Calculated properties

| crystal | symmetry | method | mean F–neighbor distance (6 nearest neighbors) [Å] | mean Br–neighbor distance (6 nearest neighbors) [Å] |
|---|---|---|---|---|
| Fr6H2BrF3 | Cm, no. 8 | HSE06 | 3.222 | 3.579 |